Simulation summary

cubic double perovskite La2CoMnO6 | DFT-PBE | volume: 11.6 Å³/atom